Calculated properties

Q: What does r²SCAN+rVV10 give for Zn₃In₂Te₆ (R3)?
A: The average QTAIM charge of Zn is 0.58 e, the average QTAIM charge of In is 0.82 e and the average QTAIM charge of Te is -0.56 e.

Task: estimate the r²SCAN+rVV10 shifted to the HSE06 gap result for Cs₃NdPm₂Te₆ (C2/m).
Answer: refractive index at 589 nm normal to the ab plane 2.64, na(589 nm) 2.89 and refractive index at 589 nm for light polarized along b 2.89